formula	space group	method	remark	formation energy [eV per atom]
MgAuAl	Cmcm	optB88-vdW	doubtful: it includes the strain energy of another functional's geometry	-0.44
Ti2RuSi2	P4/mbm	PET-OMat-S (machine-learned potential)	-	-0.80
chalcopyrite lithium indium sulfide	-	PET-OMAD-S (machine-learned potential)	-	-0.95
PdTa2S4Se2	C2/m	BEEF-vdW	-	-0.81